Simulation summary

HSE06 run on Ni2TeY2 in #187 finished: computed electronic band gap = 0.00 eV